DFT results

HfO2 (space group Pca21), interstitial Fe by r2SCAN (remark: a lower state may be missing) → number of unpaired spins in charge state +5 3, number of unpaired spins in charge state +4 2, number of unpaired spins in charge state +3 1, number of unpaired spins in charge state +2 0.0, number of unpaired spins in charge state +1 3, number of unpaired spins in charge state -1 1